Task: estimate the DFT (LDA) result for RP Sr<sub>5</sub>Ti<sub>4</sub>O<sub>13</sub> ((001) film clamped to the lattice of SrVO3, space group Ccce, the ideal Ruddlesden-Popper cell's axes a ≤ b) (remark: not checked against measurements).
Answer: lattice constant a 3.776 Å, lattice constant b 3.776 Å, lattice constant c 36.064 Å, volume per formula unit 257.13 Å³ and mean bond angle at the anions that join octahedra 169.9 degrees